Simulation summary

RPBE on rescaled r2SCAN geometries predicts that N trapped at a vacancy of Ti in Ti2AlC (space group P63/mmc) (remark: not checked against measurements; the lone vacancy reconstructs, with one Al atom moved from its own site to a site of Ti) has a log₁₀(N_vac/N_host) for a trapped N fraction of 0.5 at T = 100 °C of -3.8, a log₁₀(N_vac/N_host) for a trapped N fraction of 0.5 at T = 400 °C of -2.6 and a log₁₀(N_vac/N_host) for a trapped N fraction of 0.5 at T = 800 °C of -2.1.